We ran DFT (r2SCAN) on Zr$_2$CTe (P6$_3$/mmc) and found that its phonon-induced electrical resistivity parallel to the basal plane at 300 K is 15.98 μΩ cm, its phonon-limited electrical resistivity ρ$_c$ at 300 K is 23.00 μΩ cm, its electron-phonon coupling constant λ is 0.175 and its electronic mean free path ℓ at 300 K is 17.08 nm. We ran DFT-PBEsol on RuPt$_2$Li (P4/mmm) (on the lattice of RuPt2Au) and found that its phonon-induced electrical resistivity parallel to the basal plane at 300 K is 10.60 μΩ cm, its phonon-limited electrical resistivity ρ$_c$ at 300 K is 39.90 μΩ cm, its electron-phonon coupling constant λ is 0.421 and its electronic mean free path ℓ at 300 K is 6.044 nm. We ran DFT-PBEsol on Ti$_4$AsInN$_2$ (P-6m2) (on the lattice of Ti4AuInN2) and found that its phonon-induced electrical resistivity parallel to the basal plane at 300 K is 66.98 μΩ cm, its phonon-limited electrical resistivity ρ$_c$ at 300 K is 50.10 μΩ cm, its electron-phonon coupling constant λ is 0.477 and its electronic mean free path ℓ at 300 K is 3.922 nm. When CaLu$_2$Ru (P4/mmm) is calculated with DFT (r2SCAN), the phonon-induced electrical resistivity parallel to the basal plane at 300 K is 12.50 μΩ cm, the phonon-limited electrical resistivity ρ$_c$ at 300 K is 7.730 μΩ cm, the electron-phonon coupling constant λ is 0.101 and the electronic mean free path ℓ at 300 K is 23.00 nm. When Ta$_5$W (P4/mmm) is calculated with DFT (r2SCAN), the phonon-induced electrical resistivity parallel to the basal plane at 300 K is 12.16 μΩ cm, the phonon-limited electrical resistivity ρ$_c$ at 300 K is 22.49 μΩ cm, the electron-phonon coupling constant λ is 0.738 and the electronic mean free path ℓ at 300 K is 4.566 nm. We ran DFT (r2SCAN) on VTaCN (P-6m2) and found that its phonon-induced electrical resistivity parallel to the basal plane at 300 K is 32.78 μΩ cm, its phonon-limited electrical resistivity ρ$_c$ at 300 K is 14.12 μΩ cm, its electron-phonon coupling constant λ is 0.757 and its electronic mean free path ℓ at 300 K is 4.222 nm. When Y$_2$SiTe (I4$_1$/amd) is calculated with DFT-PBEsol (remark: doubtful), the phonon-induced electrical resistivity parallel to the basal plane at 300 K is 36.33 μΩ cm, the phonon-limited electrical resistivity ρ$_c$ at 300 K is 32.63 μΩ cm, the electron-phonon coupling constant λ is 0.125 and the electronic mean free path ℓ at 300 K is 17.24 nm. When ZrV$_2$Ga$_4$ (I4/mmm) is calculated with DFT (r2SCAN), the phonon-induced electrical resistivity parallel to the basal plane at 300 K is 39.08 μΩ cm, the phonon-limited electrical resistivity ρ$_c$ at 300 K is 39.65 μΩ cm, the electron-phonon coupling constant λ is 0.172 and the electronic mean free path ℓ at 300 K is 9.743 nm.